DFT results

Q: What does r2SCAN give for tetragonal Pb<sub>2</sub>ZrSnO<sub>6</sub> (space group No. 99) (P4mm order with 67% unlike pairs)?
A: The energy relative to the I4mm ordering is 7.932 meV/atom.

Task: estimate the LDA result for orthorhombic YSc<sub>2</sub>In<sub>2</sub>N<sub>5</sub> (space group No. 38) (remark: doubtful: it includes the strain energy of another functional's geometry).
Answer: energy relative to the I4mm ordering -0.700 meV/atom